Calculated properties

DFT (PBEsol) gives a CuInP2S6-type monolayer of CuInP2S6 at the transition state of uniform reversal with its dipole opposite to the polar form's (the polar form is taken with its dipole pointing up, in an applied vertical field D/ε0, positive upward, atoms held fixed) (remark: not checked against measurements) an energy relative to its polar form at 2 V/nm of 234.41 meV per 10-atom cell.
DFT-LDA gives a CuInP2S6-type monolayer of CuInP2Se6 at the transition state of uniform reversal with its dipole opposite to the polar form's (the polar form is taken with its dipole pointing up, in an applied vertical field D/ε0, positive upward, atoms held fixed) (remark: not checked against measurements) an energy relative to its polar form at 2 V/nm of 69.89 meV per 10-atom cell.